Calculated properties

SiO2 (P42/mnm), on the lattice of GeO2 by DFT-PBE → elastic constant C11 145.8 GPa, elastic constant C12 -50.68 GPa, elastic constant C13 95.42 GPa, elastic constant C33 315.9 GPa, elastic constant C44 121.0 GPa
Co (Im-3m) by DFT-PBE (remark: doubtful: the cell is unstable against strain in DFT) → elastic constant C11 184.6 GPa, elastic constant C12 215.7 GPa, elastic constant C44 133.8 GPa
LiPbGe (P63/mmc) by DFT-PBEsol (remark: doubtful: the cell is unstable against strain in DFT) → elastic constant C11 52.01 GPa, elastic constant C12 82.20 GPa, elastic constant C13 9.75 GPa, elastic constant C33 89.34 GPa, elastic constant C44 7.07 GPa
tetragonal SrCaCu2Se4 (P4/mmm, no. 123) by SevenNet-l3i5 (machine-learned potential) → elastic constant C11 75.27 GPa, elastic constant C12 43.52 GPa, elastic constant C13 28.80 GPa, elastic constant C33 79.01 GPa, elastic constant C44 14.45 GPa
β-NiZn (Pm-3m, no. 221) by DFT-PBEsol (remark: doubtful) → elastic constant C11 164.8 GPa
trigonal LaScO3 (P3m1, no. 156) by MACE-MPA-0 (machine-learned potential) (remark: doubtful: the cell is unstable against strain in DFT) → elastic constant C11 152.1 GPa, elastic constant C12 132.7 GPa, elastic constant C13 61.96 GPa, elastic constant C33 117.4 GPa, elastic constant C44 45.22 GPa
cubic Au (Im-3m, no. 229) by MACE-MPA-0 (machine-learned potential) → elastic constant C11 132.8 GPa, elastic constant C12 142.8 GPa, elastic constant C44 52.00 GPa
cubic PdAu (Pm-3m, no. 221) by EAM (force field) → elastic constant C11 155.3 GPa, elastic constant C12 168.1 GPa, elastic constant C44 69.77 GPa
rhombohedral AgIn2Sn (R3m, no. 160) by SevenNet-l3i5 (machine-learned potential) → elastic constant C11 31.27 GPa, elastic constant C12 69.59 GPa, elastic constant C13 32.83 GPa, elastic constant C33 35.02 GPa, elastic constant C44 -11.66 GPa
hexagonal Re2Si (P63/mmc, no. 194) by DFT-PBEsol (remark: doubtful: the cell is unstable against strain in DFT) → elastic constant C11 -1823 GPa, elastic constant C12 2509 GPa, elastic constant C13 202.7 GPa, elastic constant C33 590.9 GPa, elastic constant C44 -30.37 GPa
InAlBN3 (P3m1) by DFT-PBEsol (remark: doubtful: the cell is unstable against strain in DFT) → elastic constant C11 92.67 GPa, elastic constant C12 307.5 GPa, elastic constant C13 109.2 GPa, elastic constant C33 513.9 GPa, elastic constant C44 60.99 GPa
tetragonal BaIn4Si3 (P4/mmm, no. 123) by PET-MAD-S 1.6 (machine-learned potential) (remark: doubtful: it relaxed to a cell whose proportions differ from the given one's by over 8%) → elastic constant C11 58.18 GPa, elastic constant C12 39.04 GPa, elastic constant C13 28.21 GPa, elastic constant C33 86.97 GPa, elastic constant C44 -17.43 GPa